Computed values

We ran HSE06 hybrid DFT on a (110) slab of Pd₂ScY (about 7 Å thick, with Pt for the outermost Pd) and found that its electronic density of states near the Fermi level (within about 0.2 eV) is 0.557 states/eV per atom.
When the Co₃MoNi₄ (100) surface in No. 139 (5.2 Å film) is calculated with DFT (PBEsol), the electronic density of states near the Fermi level (within about 0.2 eV) is 1.464 states/eV per atom, the spin polarisation in the vicinity of the Fermi level is -45.82 % and the maximum spin magnetic moment on a single atom is 1.873 μB.
We ran r2SCAN+rVV10 on the (11-20) surface of Pd2NiGe4 in R-3m (9.6 Å film) and found that its electronic density of states near the Fermi level (within about 0.2 eV) is 0.444 states/eV per atom.
When the Al₄Np (100) surface in No. 74 (4.4 Å film) is calculated with r2SCAN meta-GGA (remark: not the ground state; doubtful), the electronic density of states near the Fermi level (within about 0.2 eV) is 0.555 states/eV per atom and the spin polarisation in the vicinity of the Fermi level is -11.79 %.
We ran r2SCAN meta-GGA on the As₂MoSc₆ (101̄0) surface in No. 189 (18.8 Å film) and found that its electronic density of states near the Fermi level (within about 0.2 eV) is 0.702 states/eV per atom.
We ran MGGAC on the CaGe₂PdPt (100) surface in No. 119 (4.3 Å film) and found that its electronic density of states near the Fermi level (within about 0.2 eV) is 0.626 states/eV per atom.
We ran r2SCAN meta-GGA on the (010) surface of LaPdCuSn2 in P21/m (8.9 Å film) and found that its electronic density of states near the Fermi level (within about 0.2 eV) is 0.596 states/eV per atom.
When the AuCuPd₃ (001) surface in No. 15 (8.9 Å film) is calculated with DFT (PBEsol), the electronic density of states near the Fermi level (within about 0.2 eV) is 1.237 states/eV per atom.
When the Al₃Ir (010) surface in No. 63 (9.5 Å film) is calculated with DFT-LDA, the electronic density of states near the Fermi level (within about 0.2 eV) is 0.480 states/eV per atom.
When the (10-10) surface of YbZnPb in P63mc (16.3 Å film) is calculated with r2SCAN meta-GGA (remark: doubtful), the electronic density of states near the Fermi level (within about 0.2 eV) is 2.578 states/eV per atom.
We ran HSE06 hybrid DFT on the (100) surface of HfZrTi2As2 in I4mm (7.5 Å film) and found that its electronic density of states near the Fermi level (within about 0.2 eV) is 0.704 states/eV per atom.
We ran DFT (PBEsol) on Fe₂Ir₃Zn in No. 123 and found that its electronic density of states near the Fermi level (within about 0.2 eV) is 0.908 states/eV per atom, its spin polarisation in the vicinity of the Fermi level is 2.64 % and its maximum spin magnetic moment on a single atom is 1.760 μB.
We ran vdW-DF3-opt1 on the Ge₄MoW (110) surface in No. 123 (11.7 Å film) and found that its electronic density of states near the Fermi level (within about 0.2 eV) is 0.649 states/eV per atom.
When a (001) slab of AuPd₃Sn (about 9 Å thick (on the ordered crystal's own axes), with Sb for the outermost Sn) is calculated with HSE06 hybrid DFT, the electronic density of states near the Fermi level (within about 0.2 eV) is 0.342 states/eV per atom.
We ran r2SCAN meta-GGA on the AuCa₂Pd (010) surface in No. 11 (4.5 Å film) (remark: doubtful) and found that its electronic density of states near the Fermi level (within about 0.2 eV) is 0.534 states/eV per atom.
We ran r2SCAN meta-GGA on the Ag₂Al₇ (112̄0) surface in No. 162 (5.1 Å film) (remark: doubtful) and found that its electronic density of states near the Fermi level (within about 0.2 eV) is 0.276 states/eV per atom.